Computed values

H at the coincidence interface of Ir(111) with Ti-terminated TiN(111) (most stable site, one solute atom per 1.02 nm², matched at 16:13 surface cells, rotated by 13.9°, TiN strained by 0.8% and 0.8%) was studied in r2SCAN (remark: an idealized interface, with no sites tried inside the TiN), where its shortest H-Ir distance from the solute equals 1.76 Å, its shortest H-Ti distance from the solute equals 1.91 Å, its Bader charge of the H solute equals -0.43 e and its Voronoi volume of the H solute equals 8.8 Å³.